Relaxed structures from a DFT study of Mo substituting for Ir at the Σ3 (111)[1-10] symmetric tilt grain boundary in CsCl-type IrAl

They can include metastable forms and reference structures, such as a clean host or a free molecule. Learned potentials proposed many of the starting structures, and made any amorphous part.

A periodic cell (Al64Ir63Mo), relaxed in r2SCAN:
128
Lattice="11.9744 0 0 0 11.9744 0 0 0 11.9744" pbc="T T T"
Ir 3.043 -0.001 0
Ir 5.986 0 0
Ir 8.928 0.001 0.001
Mo 11.973 0 0.001
Ir 3.002 3.003 0
Ir 5.986 2.998 0
Ir 8.969 3.004 0.001
Ir 11.973 3.047 0
Ir 2.997 5.987 0
Ir 5.986 5.987 0
Ir 8.975 5.987 0
Ir 11.973 5.987 0
Ir 11.973 8.928 0
Ir 3.002 8.971 0
Ir 5.986 8.977 0
Ir 8.969 8.971 0
Al 1.474 1.479 1.475
Al 4.486 1.491 1.49
Al 7.485 1.491 1.49
Al 10.498 1.479 1.475
Al 1.489 4.489 1.491
Al 4.487 4.488 1.496
Al 7.484 4.489 1.496
Al 10.482 4.489 1.491
Al 1.489 7.486 1.491
Al 4.487 7.486 1.496
Al 7.485 7.486 1.496
Al 10.482 7.486 1.491
Al 1.474 10.495 1.476
Al 4.486 10.483 1.49
Al 7.485 10.483 1.49
Al 10.497 10.496 1.475
Ir -0.001 0 3.045
Ir 3.002 0 3.003
Ir 5.986 0 2.997
Ir 8.97 0 3.003
Ir 2.987 2.988 2.989
Ir 5.986 2.992 2.992
Ir 8.984 2.989 2.989
Ir 11.973 3.004 3.004
Ir 2.991 5.987 2.993
Ir 5.986 5.987 2.994
Ir 8.981 5.987 2.993
Ir 11.973 5.987 2.998
Ir 2.987 8.986 2.989
Ir 5.986 8.983 2.992
Ir 8.984 8.986 2.989
Ir 11.973 8.971 3.004
Al 1.489 1.491 4.488
Al 4.487 1.496 4.488
Al 7.484 1.497 4.489
Al 10.483 1.491 4.488
Al 1.494 4.488 4.488
Al 4.486 4.488 4.488
Al 7.485 4.488 4.488
Al 10.477 4.489 4.488
Al 1.494 7.486 4.488
Al 4.486 7.487 4.488
Al 7.485 7.487 4.488
Al 10.477 7.486 4.489
Al 1.489 10.483 4.488
Al 4.487 10.478 4.488
Al 7.485 10.478 4.488
Al 10.483 10.483 4.488
Ir 2.995 0 5.988
Ir 5.986 0 5.988
Ir 8.976 0 5.987
Ir 11.973 0 5.988
Ir 2.99 2.992 5.988
Ir 5.986 2.994 5.988
Ir 8.981 2.992 5.987
Ir 11.973 2.998 5.987
Ir 2.992 5.987 5.988
Ir 5.986 5.987 5.988
Ir 8.979 5.987 5.988
Ir 11.973 5.987 5.988
Ir 2.99 8.983 5.988
Ir 5.986 8.981 5.988
Ir 8.981 8.983 5.988
Ir 11.973 8.977 5.988
Al 1.488 1.491 7.487
Al 4.487 1.496 7.487
Al 7.485 1.497 7.487
Al 10.483 1.491 7.487
Al 1.494 4.488 7.487
Al 4.486 4.488 7.487
Al 7.485 4.488 7.487
Al 10.477 4.489 7.487
Al 1.494 7.486 7.487
Al 4.486 7.487 7.487
Al 7.486 7.487 7.488
Al 10.477 7.486 7.487
Al 1.488 10.484 7.487
Al 4.487 10.478 7.487
Al 7.485 10.478 7.487
Al 10.483 10.484 7.487
Ir 11.972 0 8.931
Ir 3.001 0 8.972
Ir 5.986 0 8.978
Ir 8.97 0 8.972
Ir 2.987 2.988 8.986
Ir 5.986 2.992 8.983
Ir 8.984 2.989 8.986
Ir 11.973 3.004 8.971
Ir 2.991 5.987 8.982
Ir 5.986 5.987 8.981
Ir 8.981 5.987 8.983
Ir 11.973 5.987 8.977
Ir 2.987 8.986 8.986
Ir 5.986 8.983 8.983
Ir 8.984 8.986 8.986
Ir 11.973 8.971 8.972
Al 1.474 1.479 10.5
Al 4.486 1.491 10.485
Al 7.485 1.491 10.485
Al 10.497 1.479 10.5
Al 1.489 4.489 10.484
Al 4.487 4.488 10.479
Al 7.484 4.489 10.479
Al 10.482 4.489 10.484
Al 1.489 7.486 10.484
Al 4.487 7.486 10.479
Al 7.485 7.486 10.479
Al 10.482 7.486 10.484
Al 1.474 10.496 10.5
Al 4.487 10.483 10.485
Al 7.485 10.484 10.485
Al 10.497 10.496 10.5

A periodic cell (Al64Ir63Mo), relaxed in r2SCAN with the first 20 atoms held:
128
Lattice="8.4672 0 0 4.2336 7.3328 0 0 0 28.9184" pbc="T T T"
Al 3.175 0.611 0
Al 7.409 0.611 0
Al 5.292 4.277 0
Al 9.526 4.277 0
Ir 3.175 3.055 1.289
Ir 7.409 3.055 1.289
Ir 5.292 6.722 1.289
Ir 9.526 6.722 1.289
Al 1.058 1.833 1.959
Al 5.292 1.833 1.959
Al 3.175 5.5 1.959
Al 7.409 5.5 1.959
Al 1.058 1.833 26.959
Al 5.292 1.833 26.959
Al 3.175 5.5 26.959
Al 7.409 5.5 26.959
Ir 3.175 3.055 27.63
Ir 7.409 3.055 27.63
Ir 5.292 6.722 27.63
Ir 9.526 6.722 27.63
Ir 3.176 0.611 2.966
Ir 7.409 0.611 2.968
Ir 5.292 4.278 2.967
Ir 9.526 4.278 2.967
Al 3.176 3.056 3.784
Al 7.41 3.056 3.783
Al 5.293 6.722 3.784
Al 9.527 6.722 3.784
Ir 1.06 1.833 4.657
Ir 5.292 1.833 4.657
Ir 3.176 5.5 4.659
Ir 7.41 5.501 4.657
Al 3.177 0.612 5.487
Al 7.411 0.612 5.489
Al 5.294 4.278 5.488
Al 9.527 4.278 5.489
Ir 3.177 3.056 6.374
Ir 7.411 3.056 6.368
Ir 5.294 6.723 6.374
Ir 9.528 6.723 6.374
Al 1.06 1.835 7.225
Al 5.295 1.835 7.225
Al 3.178 5.501 7.223
Al 7.411 5.5 7.225
Ir 3.178 0.612 8.076
Ir 7.412 0.617 8.075
Ir 5.299 4.277 8.075
Ir 9.525 4.277 8.076
Al 3.179 3.06 8.974
Al 7.412 3.057 8.961
Al 5.292 6.721 8.974
Al 9.532 6.722 8.974
Ir 1.06 1.836 9.79
Ir 5.297 1.836 9.79
Ir 3.179 5.501 9.778
Ir 7.412 5.5 9.79
Al 3.18 0.613 10.655
Al 7.413 0.595 10.67
Al 5.28 4.289 10.67
Al 9.545 4.288 10.67
Ir 3.18 3.046 11.502
Ir 7.412 3.057 11.48
Ir 5.308 6.73 11.503
Ir 9.52 6.73 11.502
Al 5.327 1.853 12.468
Al 9.496 1.855 12.471
Al 3.18 5.502 12.464
Al 7.414 5.462 12.47
Ir 7.412 0.615 13.172
Ir 5.298 4.278 13.172
Ir 9.529 4.279 13.172
Mo 3.177 0.612 13.29
Al 7.416 3.06 14.484
Al 3.18 3.158 14.494
Al 5.211 6.676 14.497
Al 9.618 6.675 14.494
Ir 3.179 0.614 15.701
Ir 7.413 0.618 15.765
Ir 5.299 4.279 15.765
Ir 9.526 4.279 15.766
Al 1.063 1.835 16.4
Al 5.294 1.836 16.4
Al 3.178 5.503 16.447
Al 7.412 5.504 16.4
Ir 3.179 3.043 17.435
Ir 7.412 3.058 17.433
Ir 5.308 6.732 17.436
Ir 9.516 6.732 17.435
Al 3.178 0.614 18.262
Al 7.412 0.614 18.253
Al 5.295 4.28 18.253
Al 9.528 4.28 18.253
Ir 1.062 1.835 19.125
Ir 5.294 1.835 19.125
Ir 3.179 5.502 19.126
Ir 7.412 5.503 19.125
Al 3.178 3.058 19.955
Al 7.411 3.058 19.953
Al 5.294 6.724 19.956
Al 9.529 6.724 19.955
Ir 3.177 0.613 20.846
Ir 7.411 0.613 20.841
Ir 5.294 4.28 20.841
Ir 9.528 4.28 20.841
Al 1.06 1.835 21.691
Al 5.295 1.835 21.691
Al 3.177 5.501 21.694
Al 7.411 5.5 21.691
Ir 3.177 3.057 22.546
Ir 7.41 3.057 22.546
Ir 5.294 6.723 22.546
Ir 9.528 6.723 22.546
Al 3.176 0.612 23.432
Al 7.41 0.613 23.43
Al 5.294 4.279 23.431
Al 9.527 4.279 23.43
Ir 1.059 1.834 24.26
Ir 5.293 1.834 24.26
Ir 3.176 5.501 24.26
Ir 7.41 5.501 24.26
Al 3.176 3.056 25.136
Al 7.41 3.056 25.135
Al 5.293 6.723 25.135
Al 9.527 6.723 25.135
Ir 3.176 0.612 25.952
Ir 7.409 0.612 25.951
Ir 5.292 4.278 25.951
Ir 9.526 4.278 25.951

A periodic cell (Al64Ir63Mo), relaxed in r2SCAN with the first 20 atoms held:
128
Lattice="8.4672 0 0 4.2336 7.3328 0 0 0 28.9184" pbc="T T T"
Al 3.175 0.611 0
Al 7.409 0.611 0
Al 5.292 4.277 0
Al 9.526 4.277 0
Ir 3.175 3.055 1.289
Ir 7.409 3.055 1.289
Ir 5.292 6.722 1.289
Ir 9.526 6.722 1.289
Al 1.058 1.833 1.959
Al 5.292 1.833 1.959
Al 3.175 5.5 1.959
Al 7.409 5.5 1.959
Al 1.058 1.833 26.959
Al 5.292 1.833 26.959
Al 3.175 5.5 26.959
Al 7.409 5.5 26.959
Ir 3.175 3.055 27.63
Ir 7.409 3.055 27.63
Ir 5.292 6.722 27.63
Ir 9.526 6.722 27.63
Ir 3.176 0.612 2.966
Ir 7.409 0.611 2.967
Ir 5.291 4.277 2.966
Ir 9.527 4.277 2.966
Al 3.176 3.056 3.787
Al 7.41 3.057 3.783
Al 5.294 6.722 3.783
Al 9.526 6.722 3.783
Ir 1.06 1.834 4.658
Ir 5.293 1.834 4.658
Ir 3.176 5.5 4.658
Ir 7.41 5.5 4.655
Al 3.177 0.613 5.488
Al 7.41 0.612 5.488
Al 5.293 4.278 5.487
Al 9.528 4.278 5.488
Ir 3.177 3.057 6.382
Ir 7.411 3.059 6.368
Ir 5.296 6.722 6.368
Ir 9.526 6.722 6.369
Al 1.061 1.834 7.229
Al 5.295 1.834 7.229
Al 3.178 5.501 7.229
Al 7.411 5.501 7.223
Ir 3.178 0.611 8.073
Ir 7.412 0.613 8.068
Ir 5.297 4.28 8.072
Ir 9.527 4.28 8.073
Al 3.179 3.057 9.011
Al 7.412 3.051 8.962
Al 5.29 6.727 8.962
Al 9.534 6.727 8.962
Ir 1.065 1.837 9.792
Ir 5.294 1.836 9.792
Ir 3.179 5.5 9.792
Ir 7.412 5.502 9.788
Al 3.179 0.626 10.665
Al 7.413 0.613 10.659
Al 5.286 4.274 10.661
Al 9.54 4.273 10.664
Ir 7.413 3.062 11.48
Ir 5.3 6.722 11.481
Ir 9.525 6.721 11.481
Mo 3.181 3.059 11.719
Al 5.34 1.807 12.511
Al 9.486 1.809 12.511
Al 7.413 5.501 12.452
Al 11.645 5.555 12.511
Ir 3.178 0.558 13.183
Ir 7.414 0.614 13.174
Ir 5.34 4.304 13.178
Ir 9.482 4.305 13.182
Al 7.416 3.07 14.478
Al 5.309 6.72 14.478
Al 9.527 6.722 14.479
Al 3.182 3.06 14.558
Ir 3.18 0.627 15.748
Ir 5.287 4.275 15.746
Ir 9.542 4.274 15.748
Ir 7.413 0.613 15.759
Al 1.061 1.835 16.431
Al 5.297 1.835 16.432
Al 3.179 5.503 16.432
Al 7.413 5.502 16.403
Ir 3.179 3.058 17.439
Ir 7.413 3.061 17.43
Ir 5.299 6.723 17.43
Ir 9.527 6.723 17.43
Al 3.179 0.614 18.248
Al 7.412 0.613 18.25
Al 5.295 4.28 18.247
Al 9.529 4.28 18.248
Ir 1.061 1.835 19.126
Ir 5.297 1.835 19.126
Ir 3.179 5.503 19.126
Ir 7.412 5.502 19.121
Al 3.178 3.057 19.956
Al 7.412 3.058 19.954
Al 5.296 6.723 19.954
Al 9.528 6.723 19.954
Ir 3.178 0.613 20.84
Ir 7.412 0.613 20.841
Ir 5.295 4.279 20.84
Ir 9.528 4.279 20.84
Al 1.06 1.834 21.693
Al 5.295 1.834 21.693
Al 3.177 5.502 21.693
Al 7.411 5.501 21.69
Ir 3.177 3.057 22.544
Ir 7.411 3.057 22.544
Ir 5.295 6.723 22.544
Ir 9.527 6.723 22.544
Al 3.177 0.612 23.43
Al 7.41 0.612 23.429
Al 5.294 4.279 23.431
Al 9.527 4.279 23.431
Ir 1.06 1.834 24.259
Ir 5.293 1.834 24.259
Ir 3.176 5.5 24.259
Ir 7.41 5.5 24.259
Al 3.176 3.056 25.136
Al 7.41 3.056 25.135
Al 5.293 6.722 25.135
Al 9.526 6.722 25.135
Ir 7.409 0.611 25.95
Ir 3.175 0.612 25.951
Ir 5.292 4.278 25.951
Ir 9.526 4.278 25.951

A periodic cell (Al64Ir63Mo, net moment 2.4 μB), relaxed in r2SCAN with the first 20 atoms held:
128
Lattice="8.4672 0 0 4.2336 7.3328 0 0 0 28.9184" pbc="T T T"
Al 3.175 0.611 0
Al 7.409 0.611 0
Al 5.292 4.277 0
Al 9.526 4.277 0
Ir 3.175 3.055 1.289
Ir 7.409 3.055 1.289
Ir 5.292 6.722 1.289
Ir 9.526 6.722 1.289
Al 1.058 1.833 1.959
Al 5.292 1.833 1.959
Al 3.175 5.5 1.959
Al 7.409 5.5 1.959
Al 1.058 1.833 26.959
Al 5.292 1.833 26.959
Al 3.175 5.5 26.959
Al 7.409 5.5 26.959
Ir 3.175 3.055 27.63
Ir 7.409 3.055 27.63
Ir 5.292 6.722 27.63
Ir 9.526 6.722 27.63
Ir 3.175 0.612 2.967
Ir 7.409 0.611 2.968
Ir 5.291 4.277 2.966
Ir 9.526 4.277 2.967
Al 3.176 3.056 3.786
Al 7.41 3.056 3.783
Al 5.293 6.722 3.783
Al 9.527 6.723 3.783
Ir 1.06 1.834 4.66
Ir 5.293 1.834 4.66
Ir 3.176 5.5 4.66
Ir 7.41 5.5 4.656
Al 3.177 0.613 5.487
Al 7.41 0.612 5.489
Al 5.293 4.278 5.487
Al 9.528 4.278 5.487
Ir 3.177 3.057 6.38
Ir 7.411 3.058 6.372
Ir 5.295 6.723 6.372
Ir 9.527 6.723 6.372
Al 1.061 1.835 7.232
Al 5.294 1.835 7.233
Al 3.177 5.501 7.233
Al 7.411 5.501 7.219
Ir 3.178 0.612 8.073
Ir 7.411 0.613 8.077
Ir 5.296 4.28 8.073
Ir 9.527 4.28 8.073
Al 7.412 3.047 8.962
Al 3.179 3.058 8.993
Al 5.285 6.73 8.962
Al 9.538 6.729 8.962
Ir 1.074 1.843 9.808
Ir 5.284 1.843 9.809
Ir 3.179 5.489 9.809
Ir 7.412 5.502 9.781
Al 3.179 0.594 10.65
Al 7.412 0.614 10.665
Al 5.312 4.29 10.65
Al 9.513 4.29 10.65
Ir 7.413 3.062 11.484
Ir 5.299 6.723 11.484
Ir 9.527 6.723 11.484
Mo 3.179 3.058 11.713
Al 5.36 1.799 12.533
Al 9.465 1.799 12.532
Al 7.413 5.503 12.465
Al 11.646 5.577 12.533
Ir 3.18 0.596 13.158
Ir 7.414 0.615 13.185
Ir 5.313 4.291 13.158
Ir 9.514 4.29 13.158
Al 7.418 3.082 14.493
Al 5.32 6.716 14.493
Al 9.518 6.717 14.495
Al 3.185 3.061 14.573
Ir 3.181 0.621 15.746
Ir 5.292 4.277 15.746
Ir 9.537 4.276 15.746
Ir 7.414 0.613 15.762
Al 1.061 1.834 16.431
Al 5.298 1.835 16.431
Al 3.18 5.504 16.431
Al 7.414 5.502 16.404
Ir 3.18 3.058 17.433
Ir 7.414 3.06 17.43
Ir 5.299 6.723 17.43
Ir 9.529 6.723 17.431
Al 3.179 0.613 18.245
Al 5.296 4.28 18.245
Al 9.53 4.28 18.245
Al 7.413 0.613 18.252
Ir 1.062 1.835 19.125
Ir 5.297 1.835 19.125
Ir 3.179 5.502 19.125
Ir 7.413 5.502 19.12
Al 3.179 3.057 19.955
Al 7.412 3.058 19.954
Al 5.296 6.723 19.954
Al 9.529 6.723 19.954
Ir 3.178 0.613 20.839
Ir 7.412 0.613 20.84
Ir 5.295 4.279 20.839
Ir 9.529 4.279 20.839
Al 1.061 1.834 21.692
Al 5.295 1.834 21.693
Al 3.178 5.502 21.693
Al 7.412 5.501 21.69
Ir 3.177 3.057 22.543
Ir 7.411 3.057 22.544
Ir 5.295 6.723 22.544
Ir 9.527 6.723 22.544
Al 3.177 0.612 23.43
Al 7.411 0.612 23.43
Al 5.294 4.278 23.43
Al 9.527 4.279 23.43
Ir 1.06 1.834 24.259
Ir 5.293 1.834 24.259
Ir 3.176 5.5 24.259
Ir 7.41 5.5 24.258
Al 3.176 3.056 25.135
Al 7.41 3.056 25.135
Al 5.293 6.722 25.135
Al 9.527 6.722 25.135
Ir 7.409 0.611 25.95
Ir 3.175 0.611 25.95
Ir 5.292 4.278 25.951
Ir 9.526 4.278 25.951

A slab (Al64Ir63Mo), relaxed in r2SCAN with the first 20 atoms held:
128
Lattice="8.4672 0 0 4.2336 7.3328 0 0 0 40.12" pbc="T T F"
Al 5.289 1.839 17.598
Al 9.523 1.839 17.598
Al 7.406 5.506 17.598
Al 11.639 5.506 17.598
Ir 3.172 3.061 18.259
Ir 7.406 3.061 18.259
Ir 5.289 6.728 18.259
Ir 9.523 6.728 18.259
Al 3.172 0.617 19.563
Al 7.406 0.617 19.563
Al 5.289 4.283 19.563
Al 9.523 4.283 19.563
Ir 3.172 3.061 20.841
Ir 7.406 3.061 20.841
Ir 5.289 6.728 20.841
Ir 9.523 6.728 20.841
Al 5.289 1.839 21.519
Al 9.523 1.839 21.519
Al 7.406 5.506 21.519
Al 11.639 5.506 21.519
Ir 5.289 4.277 6.346
Ir 3.315 0.532 6.602
Ir 7.263 0.532 6.602
Ir 9.523 4.443 6.6
Al 3.326 5.414 6.947
Al 7.253 5.414 6.947
Al 5.289 2.011 6.961
Al 9.523 1.835 7.134
Mo 9.523 6.722 7.543
Ir 3.146 3.046 8.034
Ir 7.432 3.046 8.034
Ir 5.289 6.752 8.033
Al 5.289 4.281 8.808
Al 3.15 0.628 8.961
Al 7.428 0.628 8.961
Al 9.523 4.255 8.961
Ir 5.289 1.824 9.729
Ir 7.418 5.511 9.728
Ir 11.628 5.511 9.728
Ir 9.523 1.837 9.797
Al 9.523 6.726 10.501
Al 3.188 3.069 10.568
Al 7.391 3.069 10.568
Al 5.289 6.708 10.567
Ir 3.175 0.614 11.49
Ir 7.403 0.614 11.49
Ir 5.289 4.282 11.464
Ir 9.523 4.285 11.49
Al 5.289 1.838 12.31
Al 9.523 1.838 12.341
Al 7.406 5.504 12.309
Al 11.64 5.504 12.309
Ir 3.173 3.061 13.175
Ir 7.405 3.061 13.175
Ir 5.289 6.726 13.175
Ir 9.523 6.727 13.166
Al 3.175 0.615 14.066
Al 7.403 0.615 14.066
Al 5.289 4.283 14.055
Al 9.523 4.286 14.066
Ir 5.289 1.84 14.887
Ir 9.523 1.839 14.896
Ir 7.405 5.505 14.887
Ir 11.64 5.505 14.887
Al 3.174 3.062 15.764
Al 7.405 3.062 15.764
Al 5.289 6.726 15.764
Al 9.523 6.727 15.759
Ir 3.173 0.617 16.582
Ir 7.405 0.617 16.582
Ir 5.289 4.284 16.579
Ir 9.523 4.285 16.582
Ir 3.173 0.617 22.522
Ir 7.406 0.617 22.522
Ir 5.289 4.283 22.521
Ir 9.523 4.283 22.521
Al 3.173 3.059 23.339
Al 7.406 3.059 23.339
Al 5.289 6.726 23.339
Al 9.523 6.726 23.339
Ir 5.289 1.837 24.214
Ir 9.523 1.837 24.214
Ir 7.406 5.504 24.214
Ir 11.64 5.504 24.214
Al 3.173 0.614 25.048
Al 7.406 0.614 25.048
Al 5.289 4.281 25.048
Al 9.523 4.281 25.048
Ir 3.173 3.058 25.925
Ir 7.406 3.058 25.925
Ir 5.289 6.724 25.925
Ir 9.523 6.724 25.925
Al 5.29 1.835 26.792
Al 9.523 1.835 26.792
Al 7.406 5.501 26.792
Al 11.64 5.501 26.792
Ir 3.173 0.612 27.633
Ir 7.406 0.612 27.633
Ir 5.29 4.278 27.633
Ir 9.523 4.278 27.633
Al 3.173 3.056 28.511
Al 7.406 3.056 28.511
Al 5.29 6.722 28.511
Al 9.523 6.722 28.511
Ir 5.29 1.833 29.348
Ir 9.523 1.833 29.348
Ir 7.406 5.499 29.348
Ir 11.64 5.499 29.348
Al 3.173 0.611 30.261
Al 7.406 0.611 30.261
Al 5.29 4.278 30.261
Al 9.523 4.278 30.261
Ir 3.173 3.055 31.019
Ir 7.406 3.055 31.019
Ir 5.29 6.721 31.019
Ir 9.523 6.721 31.019
Al 5.29 1.834 32.159
Al 9.523 1.834 32.159
Al 7.406 5.501 32.159
Al 11.64 5.501 32.159
Ir 3.173 0.613 32.75
Ir 7.406 0.613 32.75
Ir 5.289 4.279 32.75
Ir 9.523 4.279 32.75
Al 3.173 3.054 33.625
Al 7.406 3.054 33.625
Al 5.29 6.72 33.625
Al 9.523 6.72 33.625

A slab (Al64Ir63Mo), relaxed in r2SCAN with the first 20 atoms held:
128
Lattice="8.4672 0 0 4.2336 7.3328 0 0 0 40.12" pbc="T T F"
Al 5.289 1.839 17.598
Al 9.523 1.839 17.598
Al 7.406 5.506 17.598
Al 11.639 5.506 17.598
Ir 3.172 3.061 18.259
Ir 7.406 3.061 18.259
Ir 5.289 6.728 18.259
Ir 9.523 6.728 18.259
Al 3.172 0.617 19.563
Al 7.406 0.617 19.563
Al 5.289 4.283 19.563
Al 9.523 4.283 19.563
Ir 3.172 3.061 20.841
Ir 7.406 3.061 20.841
Ir 5.289 6.728 20.841
Ir 9.523 6.728 20.841
Al 5.289 1.839 21.519
Al 9.523 1.839 21.519
Al 7.406 5.506 21.519
Al 11.639 5.506 21.519
Mo 3.172 0.609 6.351
Ir 7.405 0.601 6.487
Ir 5.273 4.29 6.488
Ir 9.538 4.29 6.488
Al 5.362 1.881 7.097
Al 9.449 1.881 7.097
Al 7.406 5.413 7.097
Al 11.639 5.506 7.099
Ir 3.172 2.999 8.026
Ir 5.344 6.758 8.024
Ir 9.467 6.758 8.024
Ir 7.405 3.059 8.074
Al 3.172 0.617 8.879
Al 7.406 0.585 8.876
Al 5.263 4.297 8.877
Al 9.548 4.297 8.877
Ir 5.293 1.84 9.77
Ir 9.519 1.84 9.77
Ir 7.406 5.501 9.77
Ir 11.639 5.504 9.755
Al 3.172 3.062 10.556
Al 7.406 3.06 10.58
Al 5.288 6.726 10.555
Al 9.523 6.726 10.555
Ir 3.172 0.617 11.479
Ir 7.406 0.617 11.479
Ir 5.29 4.282 11.479
Ir 9.522 4.282 11.479
Al 5.289 1.839 12.324
Al 9.522 1.839 12.324
Al 7.406 5.505 12.324
Al 11.639 5.505 12.319
Ir 3.172 3.061 13.174
Ir 7.406 3.061 13.181
Ir 5.288 6.727 13.174
Ir 9.523 6.727 13.174
Al 3.172 0.617 14.06
Al 7.406 0.617 14.06
Al 5.289 4.283 14.06
Al 9.523 4.283 14.06
Ir 5.288 1.839 14.893
Ir 9.523 1.839 14.893
Ir 7.406 5.507 14.893
Ir 11.639 5.506 14.89
Al 3.172 3.061 15.763
Al 7.406 3.061 15.765
Al 5.289 6.728 15.763
Al 9.523 6.728 15.763
Ir 3.172 0.618 16.584
Ir 7.406 0.617 16.582
Ir 5.289 4.284 16.582
Ir 9.523 4.284 16.582
Ir 3.172 0.617 22.522
Ir 7.406 0.617 22.522
Ir 5.289 4.283 22.521
Ir 9.523 4.283 22.521
Al 3.172 3.059 23.339
Al 7.406 3.059 23.339
Al 5.289 6.726 23.339
Al 9.523 6.726 23.339
Ir 5.289 1.838 24.214
Ir 9.523 1.838 24.214
Ir 7.406 5.504 24.214
Ir 11.639 5.504 24.214
Al 3.172 0.615 25.048
Al 7.406 0.615 25.048
Al 5.289 4.281 25.048
Al 9.523 4.281 25.048
Ir 3.172 3.058 25.925
Ir 7.406 3.058 25.925
Ir 5.289 6.725 25.925
Ir 9.523 6.725 25.925
Al 5.289 1.835 26.792
Al 9.523 1.835 26.792
Al 7.406 5.502 26.792
Al 11.639 5.502 26.792
Ir 3.172 0.612 27.632
Ir 7.406 0.612 27.632
Ir 5.289 4.279 27.632
Ir 9.523 4.279 27.632
Al 3.172 3.056 28.51
Al 7.406 3.056 28.51
Al 5.289 6.723 28.51
Al 9.523 6.723 28.51
Ir 5.289 1.833 29.347
Ir 9.523 1.833 29.347
Ir 7.406 5.5 29.347
Ir 11.639 5.5 29.347
Al 3.172 0.612 30.26
Al 7.406 0.612 30.261
Al 5.289 4.278 30.26
Al 9.523 4.278 30.26
Ir 3.172 3.055 31.018
Ir 7.406 3.055 31.018
Ir 5.289 6.722 31.018
Ir 9.523 6.722 31.018
Al 5.289 1.835 32.158
Al 9.523 1.835 32.158
Al 7.406 5.501 32.158
Al 11.639 5.501 32.158
Ir 3.172 0.613 32.749
Ir 7.406 0.613 32.749
Ir 5.289 4.28 32.749
Ir 9.523 4.28 32.749
Al 3.172 3.054 33.624
Al 7.406 3.054 33.624
Al 5.289 6.72 33.624
Al 9.523 6.72 33.624
